DFT (r2SCAN) predicts that interstitial Zn near the interface of amorphous SiO2 on amorphous InGaZnO4 (model 2) (0.7 Å into the amorphous SiO2 from interface 1, bonded to 4 O at charge +2, bonded to 4 O at charge 0) (remark: one site in one model; one charge is only metastable; includes a wider rearrangement of the stack; not converged with the cell's size; the same calculation in HSE06 missed its lab check) has a transition level above valence band of amorphous InGaZnO4 (+2/+1) of 1.74 eV.